{"formula": "Zr2AlN", "sg": "R-3m", "case": "(11-20) surface plane, thickness t = 8.0 Å", "xc": "optB88-vdW", "remark": "doubtful: it includes the strain energy of another functional's geometry", "surface energy [J/m2]": 2.1}
{"formula": "Zr2VN2", "sg": "C2/m", "case": "(110) surface plane, thickness t = 12.3 Å", "xc": "DFT (r2SCAN)", "avg. NN distance r_NN [Å]": 2.046, "film thickness measured between the outermost atomic centers [Å]": 11.82, "closest atom–atom distance [Å]": 1.881}
{"formula": "LaZnGa3", "sg": "P2_1/m", "case": "(001) surface plane, thickness t = 17.1 Å", "xc": "DFT-PBEsol", "DOS within ~0.2 eV of E_F [states/eV per atom]": 0.401}
{"formula": "MgCu2Se2", "case": "(11-20) film, about 8 Å thick (on the ordered crystal's own axes)", "xc": "HSE12", "EA [eV]": 3.5}
{"formula": "silver tetrathioarsenate", "sg": "Pmn2_1", "case": "(100) surface plane, thickness t = 11.6 Å", "xc": "MS0", "valence band maximum below the vacuum level [eV]": 5.8}
{"formula": "Sn5Te6", "sg": "C2/m", "case": "P_Te defect (site 1 of 2), 1 out of 18", "xc": "hybrid DFT (HSE06)", "DOS within ~0.4 eV of E_F [states/eV per atom]": 0.431}
{"formula": "Cs2NaMnH6", "sg": "P-3m1", "xc": "PBEsol+DMFT", "largest screened d-shell local moment in the paramagnetic phase [Bohr magnetons]": 2.257, "max. instantaneous d moment [Bohr magnetons]": 2.535}
{"formula": "LaZnSi", "sg": "I-4m2", "case": "neutral Zn vacancy, 30-atom cell", "xc": "DFT-PBEsol", "DOS within ~0.4 eV of E_F [states/eV per atom]": 0.588}
{"formula": "V11Ru", "sg": "Immm", "xc": "DFT-PBEsol", "remark": "without LO-TO splitting", "highest phonon wavenumber at q = 0 (without LO–TO splitting) [cm-1]": 294}
{"formula": "elemental selenium", "sg": "Pm-3m", "case": "P_Se defect, 1 out of 32", "xc": "DFT (LDA)", "DOS within ~0.4 eV of E_F [states/eV per atom]": 0.513}
{"formula": "CaYNi2As2", "sg": "P-3m1", "xc": "hybrid DFT (HSE06)", "DOS within ~0.4 eV of E_F [states/eV per atom]": 0.265}
{"formula": "CaTi2IrO8", "sg": "Cmmm", "case": "neutral Ir_Ti defect, cell size N_atoms = 24", "xc": "LAK", "DOS within ~0.4 eV of E_F [states/eV per atom]": 0.390}